Simulation summary

LAK + Boltzmann transport with a constant mean free path gives CaCuSn [Imm2] (geometry optimized at the r²SCAN level, axis convention a < c < b) (remark: not checked against measurements) a transverse orbital magnetoresistance Δρ/ρ (averaged over three axes, with field times mean free path at 100 T nm) of 3.0 %, a transverse orbital magnetoresistance Δρ/ρ (averaged over three axes, with field times mean free path at 1000 T nm) of 90 %, a longitudinal orbital magnetoresistance Δρ/ρ (averaged over three axes, with field times mean free path at 100 T nm) of 1.3 % and a longitudinal orbital magnetoresistance Δρ/ρ (averaged over three axes, with field times mean free path at 1000 T nm) of 26 %.